DFT results

formula & case & theory & remark & result \\
\hline
vacuum-separated HfO2 (001) slab containing 12 cation planes and constructed from the non-centrosymmetric orthorhombic structure (space group Pca2_1) & polar c axis, bare surfaces, positive and negative faces defined by the polarization before relaxation & r2SCAN+rVV10 & not checked against measurements; the film left that phase as it relaxed, and what it became depends on the search; the phase may yet survive in DFT; a lower form may have been missed & mean cation Bader charge in cation layer 1 (counted from the polarization's positive face) 2.59 e; mean cation Bader charge in cation layer 2 (counted from the polarization's positive face) 2.64 e; mean cation Bader charge in cation layer 3 (counted from the polarization's positive face) 2.64 e; mean cation Bader charge in cation layer 4 (counted from the polarization's positive face) 2.65 e; mean cation Bader charge in cation layer 5 (counted from the polarization's positive face) 2.65 e; mean cation Bader charge in cation layer 6 (counted from the polarization's positive face) 2.65 e \\
a free-standing (010) film of 12 cation layers cut from monoclinic (P21/c) Hf0.5Zr0.5O2 & Hf and Zr in alternate planes, bare & r2SCAN+rVV10 & not checked against measurements & mean cation Bader charge in cation layer 1 (counted from the face with the higher vacuum level) 2.61 e; mean cation Bader charge in cation layer 2 (counted from the face with the higher vacuum level) 2.65 e; mean cation Bader charge in cation layer 3 (counted from the face with the higher vacuum level) 2.66 e; mean cation Bader charge in cation layer 4 (counted from the face with the higher vacuum level) 2.66 e; mean cation Bader charge in cation layer 5 (counted from the face with the higher vacuum level) 2.66 e; mean cation Bader charge in cation layer 6 (counted from the face with the higher vacuum level) 2.66 e \\
unsupported (001) nanosheet comprising 6 cationic layers of m-ZrO2 (P21/c) & biaxially strained by -1.5%, no adsorbates & r2SCAN+rVV10 & not checked against measurements & mean cation Bader charge in cation layer 1 (counted from the surface, mean of both faces) 2.60 e; mean cation Bader charge in cation layer 2 (counted from the surface, mean of both faces) 2.67 e; mean cation Bader charge in cation layer 3 (counted from the surface, mean of both faces) 2.67 e \\
free-standing α-PbO2-type (Pbcn) TiO2(100) slab with 8 cation layers & Miller indices referred to a 4.5 × 5.5 × 4.9 Å cell, clean surface & r2SCAN+rVV10 & not checked against measurements & mean cation Bader charge in cation layer 1 (counted from the surface, mean of both faces) 2.24 e; mean cation Bader charge in cation layer 2 (counted from the surface, mean of both faces) 2.35 e; mean cation Bader charge in cation layer 3 (counted from the surface, mean of both faces) 2.35 e; mean cation Bader charge in cation layer 4 (counted from the surface, mean of both faces) 2.35 e \\